First-principles data

Q: What does LAK on r2SCAN geometries give for an O vacancy with one H 2.1 Å away (charge 0; as H on metal; the missing O was bonded to 2 In and 1 Zn; the metals nearest to the vacant site are In at 2.1 Å, In at 2.1 Å, Zn at 2.4 Å, Zn at 3.6 Å and Zn at 3.6 Å) in a-InGaZnO4 at a low density of 5.53 g/cm³ (remark: not checked against measurements; a learned potential made the glass; the structure isn't a minimum in HSE06; it may ionize in a larger cell; this form is never the stable one in HSE06)?
A: The standard deviation of the whole ESR pattern from In, Ga and H hyperfine splittings is 356.1 mT, the standard deviation of the whole ESR pattern from In, Ga and H hyperfine splittings (without the nucleus that adds most) is 138.3 mT and the participation ratio of the spin (as a share of a cell of about 170 atoms) is 0.050.

Q: What does r2SCAN on PBEsol geometries give for zinc atoms randomly occupying molybdenum lattice sites in Mo (molybdenum) [Im-3m, #229] (c = 6.0/100 per lattice site)?
A: The density of states at the Fermi level is 0.54 states/(eV atom).

Q: What does r2SCAN+rVV10 give for Ru(10-10) slab, initially bare, with N surface coverage of 6.5 atoms per square nanometre (lateral cell area of 0.92 nm²) (remark: r2SCAN+rVV10's magnetism here may be an artefact)?
A: The mean Bader charge before the modification (surface Ru bonded to 1 N of the added atoms) is -0.04 e, the mean Bader charge after the modification (surface Ru bonded to 1 N of the added atoms) is 0.27 e, the mean length of the intact back bonds to Ru before the modification (surface Ru bonded to 1 N of the added atoms) is 2.637 Å and the mean length of the intact back bonds to Ru after the modification (surface Ru bonded to 1 N of the added atoms) is 2.660 Å.

Task: estimate the B3LYP-D4/C-PCM result for the transition state in the aqueous oxidation of the Ge-Ge bond of GeH3-GeH3 (a cluster model of germanium) by H2SO5 (3 further explicit waters, etchant at 1 mol/L, its parts already together, one-step oxidation; at this point: 2 Ge-O bonds form, Ge-Ge breaks, O-O breaks and 2 H transfers).
Answer: Ge-Ge distance (bond to the leaving group) 2.602 Å, magnitude of the imaginary frequency 533 cm-1, Ge-O distance (forming bond) 2.410 Å and angle between the forming bond and the bond to the leaving group 60 degrees